Simulation summary

Task: estimate the r2SCAN+rVV10 result for the etch step (*Ge)SiCl3 + Cl2(g) → *GeCl + SiCl4(g) (Cl2 breaking the last Si-Ge back bond; once the site has reacted with 2 Cl2; Ge in place of three of the site's Si neighbours) on (2×1)-reconstructed Si(100) carrying one Cl on every dimer atom (1.18 nm² cell) (remark: not checked against measurements; includes the strain of a crowded layer).
Answer: reaction energy (from the separated reactants to the separated products) -4.04 eV

Task: estimate the HSE06 on r2SCAN+rVV10 geometries result for SrZrO₃ perovskite ((111) film at +2% biaxial strain, space group P21/c) (remark: not checked against measurements).
Answer: theoretical band gap 5.21 eV

Q: What does r2SCAN+rVV10 give for BuPO3H2 adsorbed on bare monoclinic WO3(001) (coverage 0.92 per nm², intact)?
A: The deformation energy of the surface is 0.52 eV, the deformation energy of the adsorbate is 0.24 eV, the interaction energy of the deformed adsorbate and surface is -3.23 eV and the nonlocal dispersion term of the adsorption energy is -0.63 eV.

Task: estimate the r2SCAN-D4//ωB97X-D3(BJ) result for the gas-phase ion-pair formation e⁻ + TiF4(PMe3) → TiF4⁻ + PMe3⁺ + e⁻ (remark: not checked against measurements).
Answer: thermochemical threshold energy at 0 K 7.06 eV

Q: What does HSE06-D3(BJ)//r2SCAN+rVV10 give for the etch step (*O)3Hf(OH) + HF(g) → (*O)3HfF + H2O(g) (HF replacing OH; Hf in place of the reacting Si atom) on α-cristobalite SiO₂(101) slab terminated by 4.9 single Si–OH groups per nm² of surface (1.63 nm² cell) (remark: not checked against measurements; a lower adsorbed state, with the proton already passed, may exist)?
A: The adsorption energy before reaction (negative if bound) is -0.64 eV.

Q: What does ωB97M-V//ωB97X-D3(BJ) give for the gas-phase ligand exchange SiHCl3 + Al(N(CH3)2)3 → SiCl3N(CH3)2 + AlH(N(CH3)2)2 (remark: not checked against measurements; part of the path wasn't followed, so the barrier may be higher; a far lower saddle may exist)?
A: The transition-state enthalpy at 298 K (relative to the separated reactants, singlet path) is 9.1 kJ/mol.

Q: What does RPBE//rev-vdW-DF2 give for hfac* + CH₃CH₂OH* → Hhfac* + CH₃CH₂O* on Ir(111) (Hhfac: hexafluoroacetylacetone (enol), hfac: hexafluoroacetylacetonate) (remark: not checked against measurements)?
A: The reaction energy (each species adsorbed separately) is 0.21 eV.

Task: estimate the r2SCAN meta-GGA result for a single Al interstitial in amorphous SiOₓ, x = 1.5 (charge +3, Fermi level at mid-gap, mean over cells' lowest sites) (remark: not checked against measurements; the glass is a bond-switching model).
Answer: solution energy (against bulk Al) 5.68 eV and solution energy (against a free Al atom) 2.10 eV